First-principles data

gas-phase protolysis Ni(CH2CHCH2)Cp + CH3SH → Ni(CH2CHCH2)(CH3S) + CpH by ωB97M-V//ωB97X-D3(BJ) -> quantum tunnelling correction factor at 100 °C from the Eckart model for the highest transition state 1, quantum tunnelling correction factor at 200 °C from the Eckart model for the highest transition state 1, quantum tunnelling correction factor at 300 °C from the Eckart model for the highest transition state 1, quantum tunnelling correction factor at 400 °C from the Eckart model for the highest transition state 1
amorphous In-Ga-Zn-O (In:Ga:Zn = 2:1:2), In atom (bonded to 6 O at 2.10 to 2.56 Å), defect-free, quenched sample 6 by r²SCAN (remark: such values missed their lab check, which had only other elements; a learned potential made the glass) -> ¹¹⁵In NQCC (C_Q) 225 MHz, asymmetry parameter η of the electric field gradient tensor 0.30
diamond-cubic Ge in Fd-3m, no. 227, substitutional P neighboring substitutional In, at the measured lattice, charge 0, C3v symmetry, local vibrational mode: the highest of 2, 2-fold degenerate by GGA-PBEsol -> harmonic frequency calculated in the 64-atom host supercell with one k-point 341 1/cm
gaseous TaOF, name: fluorooxotantalum by B2GP-PLYP-D3(BJ)//ωB97X-D3(BJ) (remark: not checked against measurements; lacks much of the ion's spin-orbit lowering) -> EA (adiabatic) 1.65 eV
cubic SrTiO3 (Pm-3m) with Si on 12.5% of the Ti sites (2.1×10²¹ cm⁻³), periodic array of neutral dopants, at the undoped r2SCAN lattice, no spin-orbit coupling by LAK on r²SCAN geometries (remark: not checked against measurements) -> number of free charge carriers in the host bands per impurity atom 0.00
GaF3(01-12) with one added GaF3 unit, reaction Ga(C2H5)* + F* + Zn(C2H5)2(g) → Ga(C2H5)2* + ZnF(C2H5)(g) at the added Ga atom (originally bonded to 6 F), 2.01 nm² cell by rev-vdW-DF2//r²SCAN+rVV10 (remark: not checked against measurements) -> energy change on ligand uptake -0.24 eV
an extra Ir atom in amorphous SrTiO3, charge +3, Fermi level at mid-gap, mean over cells' lowest sites by DD-PBE0 on r²SCAN geometries (remark: not checked against measurements; a learned potential made the glass) -> dissolution energy with respect to a free Ir atom -4.26 eV
clean monoclinic HfO2(001) surface, C atom (bonded to H, 2 C and Co; one of 5 alike) of intact adsorbed CoCp(CO)2, coverage 0.95 per nm² by r²SCAN+rVV10 (remark: the surface is metastable, as it has a lower form; a bond of the surface opens) -> interatomic distance between bonded C and H atoms 1.08 Å, shortest C-C bond distance 1.42 Å, longest C-C bond distance 1.43 Å, interatomic distance between bonded C and Co atoms 2.10 Å, height relative to the topmost heavy atom of the surface before adsorption 2.3 Å
(CH3)2NNH2* → CH3N(CH2)NH2* + H* on Cp-precovered Ir(111) (1.9 Cp/nm²), 1.61 nm² cell by rev-vdW-DF2 (remark: this method missed its lab check on clean surfaces' barriers; the layer has a lower arrangement that the search missed) -> barrier height from the adsorbed reactant to the transition state 0.77 eV
hexagonal GaN, Zn-for-Ga substitution neighboring a Sc-for-Ga substitution, charge 0, spin 1/2, about Cs symmetry, nucleus: Ga with 4 N at 1.91 to 1.95 Å, 3.82 Å from the atom with the most spin, mean of 2 alike by PBEsol on HSE06 geometries -> ⁶⁹Ga nuclear quadrupole coupling eQV_zz/h -6.76 MHz, spin-up minus spin-down electron count in the atom's Voronoi cell 0.000 electrons
ZrBr4* + AlCl2* → AlBrCl2* + ZrBr3* on the Al-terminated (110) surface of D0₂₃ ZrAl3 by RPBE//rev-vdW-DF2 -> transition-state energy relative to the separately adsorbed reactants 0.80 eV
the reactant complex of the gas-phase protolysis W(NH2)Br4 + NH3 → W(NH2)2Br3 + HBr, doublet by ωB97M-V//ωB97X-D3(BJ) (remark: not checked against measurements; strong spin-orbit coupling is left out) -> ΔH(298 K) relative to separated reactants -105.4 kJ/mol